Simulation summary

When orthorhombic HfNb₂Sb [#63] is calculated with rev-vdW-DF2, the energy of formation is -0.3 eV/atom.
When orthorhombic Cs₂MgSn [#63] is calculated with PET-OMat-S (machine-learned potential), the bulk modulus is 10 GPa.